DFT results

- ordered Ta<sub>1.5</sub>Nb<sub>1.5</sub>Pt [R-3, rhombohedral], 2 + 2 superlattice: PBEsol formation energy -0.43 eV per atom
- intermetallic HfFeAg<sub>4</sub> [F-43m, cubic]: PBEsol formation energy 0.38 eV per atom
- barium strontium tin oxide (Ba<sub>3</sub>Sr<sub>3</sub>Sn<sub>2</sub>O<sub>2</sub>) [R-3m, rhombohedral], 1 + 1 superlattice: PBEsol+D3 formation energy -1.55 eV per atom
- TaNbCr3Co [P2/m], 1 + 1 superlattice: MACE-MPA-0 (machine-learned potential) formation energy -0.10 eV per atom
- CdCo<sub>2</sub>In<sub>2</sub>MgNi<sub>2</sub> [P-4m2, tetragonal], 1 + 1 superlattice: HSE06 (remark: doubtful: it includes the strain energy of another functional's geometry) formation energy -0.11 eV per atom
- intermetallic FePtNi<sub>2</sub> [I-4m2, tetragonal]: SevenNet-0 (machine-learned potential) formation energy -0.11 eV per atom
- calcium titanium antimonide (CaTiSb<sub>2</sub>) [R-3m, rhombohedral]: PBEsol formation energy -0.67 eV per atom
- manganese ruthenium phosphide (MnRuP<sub>4</sub>) [P2/m, monoclinic]: MS-PBEl (remark: doubtful: it includes the strain energy of another functional's geometry) formation energy -0.48 eV per atom